First-principles data

r2SCAN with half a core hole gives an O atom (neighbours Ga at 1.78 Å (which has 4 O), Zn at 1.89 Å (4 O), Zn at 1.96 Å (6 O); 3.32 Å from the defect) at an O vacancy (charge +2; the missing O was bonded to 1 Ga and 2 Zn; nearest metals Ga at 2.0 Å, Ga at 3.0 Å, Zn at 3.0 Å, Zn at 3.0 Å and Ga at 3.1 Å) in amorphous InGaZnO4 (cooled at 270 K/ps) (1 eV broadening, energy scale calibrated to ZnO's measured peak) (remark: such values missed their lab check; a learned potential made the glass; includes a lasting rearrangement of the glass) an O K-edge absorption onset at a cross section of 0.25 Mb of 531.99 eV, an O K-edge XAS centroid (528–548 eV) of 538.97 eV, a 1st peak energy in O K-XANES (of 3 peaks) of 533.9 eV, an O K-edge photoabsorption peak location (no. 2 of 3) of 537.1 eV and an E_peak (O K-edge absorption, peak 3 of 3) of 541.9 eV. r²SCAN predicts that antisite phosphorus on the indium sublattice (PIn) in zinc-blende InP (#216) (net spin 1 μB at charge +1 and 0 μB at charge 0, in a metastable form at charge 0) (remark: this method missed its lab check) has a charge-state transition level (+/0) referenced to the VBM of 0.88 eV and a charge-state transition level (+/0) under the CBM of 0.15 eV. PBEsol predicts that Ti diffusion along the coincidence interface of Cu(111) with N-terminated WC-type TaN(0001) (matched at 4:3 surface cells, rotated by 30°, TaN strained by -0.6% and -0.6%) (remark: the same calculation in r2SCAN missed its lab check; an idealized interface) has an energy penalty for substitutional occupancy by Ti relative to its most stable state there of 0.00 eV and an energy of the Ti–vacancy complex on Cu sites above the most stable Ti configuration there of 0.24 eV. r2SCAN+rVV10 gives the band of the Ge-Si stretch of SiH3 bonded to Ge (mixed with the motion of the slab's own bonds; one mode per cell) at the reacting site after the step SiH3CH3(g) → SiH3* + CH3* (at the two atoms of one dimer (bare Si and bare Ge)) on (001) face of silicon (2×1 structure, rest of the surface covered with H) (2.4 nm² cell) (remark: the product may have lower forms; less sure, as it couples to atoms that were held) a contribution of the assigned motion to the band of 68 %. DD-PBE0 on HSE06 geometries gives a bismuth–carbon defect pair (BiGe–CGe) in diamond-cubic Ge (at the measured lattice, charge 0, spin 1/2, about C3v symmetry, nucleus: Ge with 4 Ge at 2.45 to 2.46 Å, 5.88 Å from the atom with the most spin, mean of 3 alike) a net spin within the atom's Voronoi cell of 0.010 electrons. transition-state theory on r2SCAN+rVV10 gives the reaction Si-Si + NH3 → Si-NH2 + H-Si of one molecule with one Si-Si bond in silicon-rich hydrogenated amorphous silicon nitride (SiN:H) with 13% H (modelled as Si52N56H16) (at one 2.34 Å bond picked as typical, with the attacked Si bonded to 3 N and 1 Si, and the leaving Si to 2 N and 2 Si at angles of 98°, 118° and 121° to the bond) (remark: not checked against measurements; the glass is a bond-switching model; other bonds change too; may be several orders of magnitude too high; includes the molecule's move from another atom, where it may react more easily; leaves out any barrier to the bond's final parting; no tunnelling or back reaction) a decadic logarithm of the rate coefficient in s⁻¹ for a molecule in the site neighbouring the bond at 25 °C of -7.4. LAK on r2SCAN geometries gives an In atom (with a share of the trapped electrons; neighbours O at 2.08, 2.17 and 2.19 Å; nearest metal Ga at 2.67 Å; 1.57 Å from the defect) at an O vacancy (charge 0; the missing O was bonded to 1 In, 1 Ga and 1 Zn; nearest metals Ga at 1.5 Å, In at 1.6 Å, Zn at 2.2 Å, Ga at 3.3 Å and Ga at 3.6 Å) in amorphous In-Ga-Zn oxide (In:Ga:Zn = 1:4:1) (remark: such values missed their lab check, which had only other elements; a learned potential made the glass) a C_Q(¹¹⁵In) of -343 MHz and an EFG asymmetry parameter η of 0.47. r²SCAN predicts that Ge-doped Σ3 (112)[1-10] symmetric tilt grain boundary of fcc Rh (one solute atom per 0.71 nm²) (remark: not checked against measurements) has a surface segregation energy from a substitutional site in bulk Rh, solute at its most stable site on either fracture surface (negative if bound) of -1.36 eV. HSE06 predicts that a silicon–yttrium defect pair (SiAl–YAl) in 2H-AlN (charge 0, spin 1/2, about C1 symmetry, nucleus: N with 1 Si at 1.82 Å and 3 Al at 1.90 to 1.93 Å, 1.82 Å from the atom with the most spin) has a p-orbital spin population in the atom's PAW sphere of 0.020 electrons. rev-vdW-DF2 gives SiH2Cl2 adsorbed on Ni/Si-terminated NiSi(111) precovered with 1.9 Me-amd per nm² (1.54 nm² cell, Me-amd: N,N'-dimethylacetamidinate) (remark: an adsorbed state may be short-lived; the search may have missed a lower arrangement of the layer) a net charge of the adsorbed species by Bader analysis of -0.07 e, a work function change upon adsorption, ΔΦ of 0.05 eV and an upper end of the adsorbate's harmonic vibrational spectrum of 2236 cm^-1. r²SCAN predicts that Si on Ga's site with added H near the interface of pseudomorphic Al0.25Ga0.75N on GaN(0001) (4.2 Å into the Al0.25Ga0.75N from interface 1, the Ga face, (0001), of GaN against Al0.25Ga0.75N) (remark: one site in one model; the passivant doesn't stay bonded at the defect; its depth differs with its charge; the same calculation in HSE06 missed its lab check) has an ε(+2/0) − E_VBM, GaN of 1.84 eV. LAK on r2SCAN geometries gives an O atom (bonded to 1 In and 2 Ga; 2.85 Å from the defect) at interstitial H (charge -1; as a hydroxyl; nearest metals Ga at 2.4 Å, Ga at 2.8 Å, Zn at 2.8 Å, In at 2.9 Å and In at 3.1 Å) in amorphous indium gallium zinc oxide with an atomic ratio of In:Ga:Zn = 2:3:1 (remark: such values missed their lab check; a learned potential made the glass; it may ionize in a larger cell; metals trap two of the electrons, and in HSE06 such forms are almost never as stable as charge +1; includes a lasting rearrangement of the glass) a C_Q(¹⁷O) of 5.06 MHz. B2GP-PLYP-D3(BJ)//ωB97X-D3(BJ) predicts that the gas-phase dissociative ionization e⁻ + Ti(NMe2) → Ti + NMe2⁺ (rearranged) + 2 e⁻ (remark: not checked against measurements; a ground state's spin is unsure) has a thermodynamic threshold energy at 0 K of 8.47 eV. rev-vdW-DF2 gives an ordered monolayer of the sulfonic acid C4H10O3S (R-SO3H → RSO3* + H*, R = butyl, H* on a surface anion) on pristine (110) surface of rutile SnO2 (2.33 molecules per nm², 1 per cell) (remark: not checked against measurements; sensitive to the slab's thickness) a ΔE_rxn per molecule (vs uncoated surface + gas, negative if favourable) of -3.23 eV and a reaction energy per unit area relative to the uncoated surface and gas-phase molecules (negative = favorable) of -7.5 eV/nm². ωB97M-V//ωB97X-D3(BJ) predicts that the gas-phase dissociation Hf(MeCp)(NMe2)3⁺ → Hf(MeCp)(NMe2)2 + NMe2⁺ (rearranged) (remark: not checked against measurements) has a D(0 K) of 2.97 eV. optB88-vdW on rev-vdW-DF2 geometries gives an ordered monolayer of the alkyne C20H38 (R-C≡CH → RCC* + ½ H2, R = octadecyl) on bare Co(0001) surface (remark: not checked against measurements; a small difference, which magnifies errors) a reaction energy per additional molecule as coverage goes from 3.81 to 4.76 nm⁻² (negative if favourable) of -4.0 eV and a reaction energy per additional molecule as coverage goes from 4.76 to 5.44 nm⁻² (negative if favourable) of -2.9 eV. HSE06 gives a vacancy of Mo beside O on Te's site in free-standing monolayer 2H-MoTe2 (remark: not checked against measurements) a formation energy when neutral (from O2 gas, bcc Mo and solid Te) of 2.49 eV. HSE06 ΔSCF on r2SCAN+rVV10 geometries gives a surface Si atom (bonded to 4 O, and to C of the adsorbate; 0.9 Å below the adsorbate-free surface's top heavy atom) beside intact adsorbed CH2 on α-quartz SiO2(0001) with a geminal silanol density of 9.7 nm⁻² (coverage 0.70 per nm²) (remark: its lab check passed, but had no case like this; at best metastable, as a reacted form is lower) a Si 2p3/2 binding energy (referenced to the vacuum level of the adsorbate-free surface, calibrated to one measured line) of 108.05 eV and a XPS chemical shift of Si 2p3/2 from the substrate component of -0.68 eV. r2SCAN+rVV10//rev-vdW-DF2 gives the reaction BH3* → BH2* + H* on Mo(110) precovered with 2.3 acac per nm² (1.75 nm² cell, acac: acetylacetonate) (remark: the same calculation in rev-vdW-DF2 missed its lab check on clean surfaces' barriers; the layer has a lower arrangement that the search missed; the barrier may be too high, as the path starts above the reactants' lowest state) an E_a from the adsorbed reactant of 0.36 eV. r²SCAN predicts that Cr diffusion along the coincidence interface of Cu(111) with β-Si3N4(0001) (matched at 9:1 surface cells, rotated by 0°, Si3N4 strained by -0.3% and -0.3%) (remark: this method missed its lab check; an idealized interface) has a solute segregation energy from the preferred site in bulk copper (negative for binding) of -0.60 eV. rev-vdW-DF2 gives solid Ga2(C11H23NO3)2(Me)2 (C11H23NO3 has SMILES COCCN(CC(C)(C)[O-])CC(C)(C)[O-]) (molecular crystal, space group P-1, 1 formula unit per primitive cell, hypothetical packing copied from the Al analogue) a mean bond length ⟨d(Ga–O)⟩ of 1.960 Å, a mean bond length ⟨d(Ga–C)⟩ of 1.974 Å, a mean bond length ⟨d(Ga–N)⟩ of 2.347 Å, a minimum intermolecular H–H distance of 2.21 Å, a minimum intermolecular C–H distance of 2.85 Å and a minimum intermolecular C–C distance of 3.44 Å. r²SCAN gives a substitutional molybdenum impurity at the gallium site (MoGa) in ordered Ga0.875Al0.125As (#216) (an ordered alloy, on the 4a site with 4 As neighbours at a mean 2.46 Å) a distance between Mo and its nearest neighbor As in the +1 charge state of 2.48 Å, a molybdenum displacement from the lattice site in the +1 charge state of 0.06 Å, a distance between Mo and its nearest neighbor As in the -1 charge state of 2.43 Å and a molybdenum displacement from the lattice site in the -1 charge state of 0.00 Å. r²SCAN gives Mo-for-Ti substitution at the (131) twin boundary of C54-TiSi2 (1.37 solute atoms per nm², with a the shortest axis and c the longest) (remark: the solute's site lies off the boundary plane) a closest Mo-Si approach of 2.54 Å, a closest Mo-Ti approach of 3.16 Å, a Bader charge on the molybdenum solute of 0.23 e and an expansion normal to the boundary relative to the clean boundary of -0.02 Å. ωB97M-V//ωB97X-D3(BJ) gives the gas-phase dissociation Cr(CO)5(OH2) → Cr(CO)4(OH2) + CO (remark: not checked against measurements) a bond cleavage energy at 0 K of 1.28 eV. TASK gives a V_O–H pair near the monoclinic HfO2(001)/amorphous SiO2 heterointerface (0.2 Å into the monoclinic HfO2 from interface 1) (remark: one site in one model; the passivant doesn't stay bonded at the defect; the defect moves or rebonds away from this site; includes a wider rearrangement of the stack; its depth differs with its charge; the same calculation in HSE06 missed its lab check) a (+3/+1) charge transition level above the VBM of monoclinic HfO2 of 3.25 eV. harmonic transition-state theory on r2SCAN+rVV10//rev-vdW-DF2 gives the reaction Sc(N(CH3)2)3* → Sc(CH3NCH2)(N(CH3)2)2* + H* on Al/Sc-terminated Al3Sc(111) precovered with 15.3 Al per nm² (2.03 nm² cell) (remark: the same calculation in rev-vdW-DF2 missed its lab check on clean surfaces' barriers; the barrier may be far too high, as the path may not begin at the reactant's lowest pose; the surface itself rearranges; only an estimate, as no saddle converged; may be too fast, as any rise to the separated fragments isn't counted) a log10 of the probability of reaction per surface impingement from the gas at 300 °C of 0.0. rev-vdW-DF2//r2SCAN+rVV10 predicts that the reaction YCl3(THF)2* + 3 H* (on O) → Y vacancy holding 3 H + YCl3(THF)2(g) at a top Y atom (originally bonded to 5 O) on clean (111) surface of bixbyite Y2O3 (1.94 nm² cell) (remark: not checked against measurements; a state may be metastable) has a desorption energy of the volatile etch product of 5.30 eV. DD-RSH-CAM gives Dy-site Ru in Dy2O3 (Ia-3) (substitutional site 8a, coordination number 6 with O ligands, mean bond length at the site 2.28 Å) (remark: less sure for a partly filled d or f shell; a charge may not be stable; the host's gap may be too wide) a charge-state transition level (2-/3-) referenced to the VBM of 6.45 eV and a charge-state transition level (2-/3-) under the CBM of 0.28 eV. G0W0@ωB97X-D3(BJ)//ωB97X-D3(BJ) predicts that gaseous α-terpinene (name: 1-isopropyl-4-methyl-1,3-cyclohexadiene) (remark: not checked against measurements) has a binding energy of occupied level 20, counted from the highest, with levels of like energy grouped of 20.1 eV, a binding energy of occupied level 21, counted from the highest, with levels of like energy grouped of 22.0 eV, a binding energy of occupied level 22, counted from the highest, with levels of like energy grouped of 23.6 eV, a binding energy of occupied level 23, counted from the highest, with levels of like energy grouped of 25.2 eV and a binding energy of occupied level 24, counted from the highest, with levels of like energy grouped of 26.2 eV. r2SCAN on PBEsol geometries gives randomly distributed Hf_Cu substitutional defects in Cu (#225) (2.9 per 100 lattice sites) a g(E_F), electronic density of states per atom at the Fermi level of 0.31 states/(eV atom). ωB97X-D3(BJ) gives the reactant adduct in the vapor-phase ligand-exchange step Co(CH2CHCH2)(CO)3 + AlH(CH3)2 → CoH(CO)3 + Al(CH2CHCH2)(CH3)2 (singlet) a cobalt–carbon distance for the bond that the reaction cleaves of 2.01 Å, a MBO of the Co–C bond that breaks in the reaction of 1.95, an aluminum–hydrogen distance for the bond that the reaction cleaves of 1.60 Å, a MBO of the Al–H bond that breaks in the reaction of 0.92, a Co–H distance (bond formed in the reaction) of 3.42 Å and a Mayer bond order of the Co–H bond formed in the reaction of 0.02. r2SCAN+rVV10 predicts that WZ AlN(0001) between (0001)-oriented ruthenium plates with no voltage across them (8 cation planes thick, hcp Ru strained to fit the film, abrupt single-domain model, with 1/3 N added for each outermost cation at its top interface, polarized away from the top interface, at the interface that the polarization points away from) (remark: not checked against measurements) has a number of contacts per unit area between film N and electrode Ru atoms of 16.0 per nm², a minimum d(N–Ru) across the interface (film N, electrode Ru) of 1.98 Å, an average N–Ru contact length (N in the film, Ru in the electrode) of 2.05 Å, a number of contacts per unit area between film Al and electrode Ru atoms of 12.0 per nm², a minimum d(Al–Ru) across the interface (film Al, electrode Ru) of 3.06 Å and an average Al–Ru contact length (Al in the film, Ru in the electrode) of 3.08 Å.